| crystal | symmetry | case | method | remark | result |
|---|---|---|---|---|---|
| fcc rhodium | - | Sc on a lattice site (Sc_Rh), 1 of 27 replaced | PBEsol | - | electronic density of states near the Fermi level (within about 0.4 eV) 1.311 states/eV per atom |
| ordered Mn3Ge0.5Si0.5 | P4/mmm, no. 123 | neutral Mn-site vacancy (V_Mn) (next to 4 Ge and 8 Mn), 32-atom supercell | r²SCAN+rVV10 | doubtful: the cells may be in different spin or electronic states, so their differences needn't come from the stated change | electronic density of states near the Fermi level (within about 0.4 eV) 0.769 states/eV per atom; near-E_F spin polarization -25.05 %; total spin magnetic moment of the cell 66.6 μ_B; maximum atom-resolved spin moment 3.207 μ_B |
| YMn2Pd9 | P4/mmm, no. 123 | Zn substitutional on Mn (Zn_Mn), 1 of 4 replaced | PBEsol | not the ground state | electronic density of states near the Fermi level (within about 0.4 eV) 0.811 states/eV per atom; near-E_F spin polarization 3.86 %; total spin magnetic moment of the cell 12.25 μ_B; maximum atom-resolved spin moment 3.870 μ_B |
| La6RhZn2 | P-62m, no. 189 | neutral Rh antisite on the Zn site (Rh_Zn), 27-atom supercell | PBEsol | - | electronic density of states near the Fermi level (within about 0.4 eV) 1.169 states/eV per atom |
| Ta6AlGe | Pm-3, no. 200 | - | rev-vdW-DF2 | - | electronic density of states near the Fermi level (within about 0.4 eV) 1.068 states/eV per atom |
| Sr2AuZn4Sn3 | C222 | - | rev-vdW-DF2 | - | electronic density of states near the Fermi level (within about 0.4 eV) 0.325 states/eV per atom |
| Zr2Zn3Al3 | Pmmm, no. 47 | Ti substitutional on Zr (Ti_Zr), 1 of 8 replaced | HISS | - | electronic density of states near the Fermi level (within about 0.4 eV) 0.236 states/eV per atom |
| Y2NbIr4Si3 | P-4m2 | Ga substituting for Si (5-fold site), 1 in 12 | r2SCAN | - | electronic density of states near the Fermi level (within about 0.4 eV) 0.544 states/eV per atom |
| Ba3Zn3Ga | P-1 | Sr substituting for Ba (7-fold site), 1 in 12 | optB88-vdW | - | electronic density of states near the Fermi level (within about 0.4 eV) 0.826 states/eV per atom |
| SbSe | C2/m, no. 12 | neutral Sb-site vacancy (V_Sb), 36-atom supercell | rev-vdW-DF2 | - | electronic density of states near the Fermi level (within about 0.4 eV) 0.244 states/eV per atom |
| C15b Laves phase MgCu4Sn | - | Pb substitutional on Sn (Pb_Sn), 1 of 4 replaced | r2SCAN | - | electronic density of states near the Fermi level (within about 0.4 eV) 0.192 states/eV per atom |
| α-TiCr2 | - | - | r²SCAN+rVV10 | - | electronic density of states near the Fermi level (within about 0.4 eV) 0.575 states/eV per atom |
| TiSnTaS6 | Cm, no. 8 | neutral S-site vacancy (V_S) (next to 1 Ta and 2 Ti), 27-atom supercell | r2SCAN | - | electronic density of states near the Fermi level (within about 0.4 eV) 0.370 states/eV per atom |
| Cu2Co2Al7 | C2/m, no. 12 | - | r2SCAN | - | electronic density of states near the Fermi level (within about 0.4 eV) 0.330 states/eV per atom |
| ZrIr2In | I4/mmm, no. 139 | - | AM05 | - | electronic density of states near the Fermi level (within about 0.4 eV) 0.261 states/eV per atom |
| Sr3RhN3 | P63/m, no. 176 | - | PBEsol | - | electronic density of states near the Fermi level (within about 0.4 eV) 0.619 states/eV per atom |
| CdSn2Te3 | I4/mmm, no. 139 | neutral Sn-site vacancy (V_Sn), 30-atom supercell | HSE06 | - | electronic density of states near the Fermi level (within about 0.4 eV) 0.235 states/eV per atom |
| TiWPt2Si4 | P4/mmm | - | HSE06 | - | electronic density of states near the Fermi level (within about 0.4 eV) 0.363 states/eV per atom |
| HfZrFe2Cu | Cc, no. 9 | - | r²SCAN+rVV10 | - | electronic density of states near the Fermi level (within about 0.4 eV) 0.972 states/eV per atom; mixing enthalpy with respect to C2/c Zr2Fe2Cu and C2/c Hf2Fe2Cu 1.326 meV per atom |
| Y7Ga3N2 | P2/m | Sn substituting for Ga (16-fold site), 1 in 6 | LDA | - | electronic density of states near the Fermi level (within about 0.4 eV) 0.448 states/eV per atom |
| ZrInTe | P4/nmm | - | r2SCAN | - | electronic density of states near the Fermi level (within about 0.4 eV) 0.526 states/eV per atom |
| Ga2Al4N3As3 | P3m1 | - | HSE12s | - | electronic density of states near the Fermi level (within about 0.4 eV) 0.047 states/eV per atom |
| ordered TaSe0.75S1.25 | Cm, no. 8 | - | HSE06+D3(BJ) | - | electronic density of states near the Fermi level (within about 0.4 eV) 0.347 states/eV per atom; mixing enthalpy with respect to R-3m TaSe2 and R-3m TaS2 0.859 meV per atom |
| Cr2GaC | R-3m | neutral Ga vacancy, 28-atom cell | r2SCAN | - | electronic density of states near the Fermi level (within about 0.4 eV) 0.662 states/eV per atom; near-E_F spin polarization 11.38 %; total spin magnetic moment of the cell 16 μ_B; maximum atom-resolved spin moment 1.471 μ_B |